DFT-PBEsol predicts that In substituting for Si in Hf4SiN2 (space group Cmcm) (1 in 4) has a substitution energy of 1.99 eV.